r2SCAN+U predicts that Na₃Ni₃IO₈ (R3̄m) has a formation energy of -1.26 eV per atom.
r2SCAN+rVV10 gives Ba₄Tb₂Cd₃S₁₀ (Cmc2₁) a formation energy of -1.96 eV per atom.